Calculated properties

- α-cristobalite SiO2(101) with 4.9 single Si-OH groups per nm², reaction O-H* + Mn(EtCp)2 → O-Mn(EtCp)* + EtCpH (first ligand exchange), surface cell area 1.63 nm²: ωB97M-V//r²SCAN+rVV10 (remark: not checked against measurements; the gas's spin state is unsure) adsorption energy before reaction (negative if bound) -1.08 eV, reaction energy (from the separated reactants to the separated products) -0.18 eV, reaction energy (from the separated reactants to the separated products, at the best site found) -0.81 eV, reaction energy (from the separated reactants to the adsorbed products, before desorption) -1.39 eV
- hydrogen-passivated (2×1) reconstruction of the silicon (001) surface, outside the reaction site, reaction SiH3CH3(g) → SiH3* + CH3* (dissociative adsorption; SiH3 goes to the Ge atom and CH3 to the Si atom) at the two atoms of one dimer (bare Si and bare Ge), surface cell area 2.36 nm²: RPBE//r²SCAN+rVV10 (remark: not checked against measurements) adsorption energy before reaction (negative if bound) 0.13 eV, reaction energy (from the separated reactants to the product) -1.41 eV
- hydroxylated bixbyite In2O3(111), with 3.4 bridging OH per nm², reaction O-H* + Si2Cl6 → O-Si(SiCl3)Cl2* + HCl (first ligand exchange; SiCl3 = trichlorosilyl), 1.78 nm² cell: rev-vdW-DF2//r²SCAN+rVV10 (remark: not checked against measurements) adsorption energy before reaction (negative if bound) -1.26 eV, reaction energy (from the separated reactants to the separated products, at the best site found) -0.97 eV
- otherwise H-covered Si(001)-2×1, reaction C2H4(g) → C2H4* (addition to dangling bonds; one C atom bonds to each site) at the two atoms of one dimer (bare Si and bare Si), 2.36 nm² cell: rev-vdW-DF2//r²SCAN+rVV10 (remark: not checked against measurements) adsorption energy before reaction (negative if bound) -0.61 eV, reaction energy (from the separated reactants to the product) -2.17 eV